When a Si dangling bond (backed by three Si, a centre of the Pb family) near the interface of SiO2 on Si(111) (0.9 Å into the Si from interface 2) is calculated with TASK (remark: one site in one model; one charge is only metastable; the same calculation in HSE06 failed its lab check), the defect level (+1/0) above EV of silicon is -0.24 eV.
We ran HSE06 on interstitial H near the interface of HfO2/SiO2 on Si(001) (0.2 Å into the amorphous SiO2 film, measured from interface 1 (top (001) surface of Si in contact with SiO2), bonds to Si: 2 at charge +1, 1 at charge -1) (remark: one site in one model; its depth differs with its charge; this method missed its lab check) and found that its defect level (+1/-1) above EV of silicon is 0.73 eV, its CTL (+1/-1) depth below the Si CBM is 0.40 eV, its (+1/-1) charge transition level above the VBM of amorphous SiO2 is 4.67 eV, its conduction band minimum of amorphous SiO2 minus the (+1/-1) charge transition level is 2.80 eV, its (+1/-1) charge transition level above the VBM of amorphous HfO2 is 3.92 eV and its conduction band minimum of amorphous HfO2 minus the (+1/-1) charge transition level is 1.63 eV.
When a silicon monovacancy near the interface of Si4O5N2 with the (001) face of silicon (5.0 Å into the Si from interface 2, Si coordination 4) is calculated with r2SCAN (remark: one site in one model; the defect moves or rebonds away from this site; a nearby site is lower; a lower state of another sort isn't counted; the same calculation in HSE06 missed its lab check), the defect level (0/-1) above EV of silicon is 0.29 eV.
When near-interfacial oxygen vacancy in the HfO2/Si(001) system (0.3 Å into the amorphous HfO2 from interface 1, the upper (001) face of Si against HfO2) is calculated with HSE06 (remark: one site in one model; one charge is only metastable; the defect moves or rebonds away from this site; a nearby site is lower; a lower structure may be missing; this method missed its lab check), the defect level (+2/0) above EV of silicon is -0.21 eV.
We ran TASK on near-interfacial oxygen vacancy in the Si2N2O/Si(001) system (layer: amorphous Si2N2O, distance from interface 2: 1.8 Å, bonded atoms: 2 Si) (remark: one site in one model; a lower state of another sort isn't counted; the same calculation in HSE06 missed its lab check) and found that its defect level (+1/0) above EV of silicon is 0.27 eV.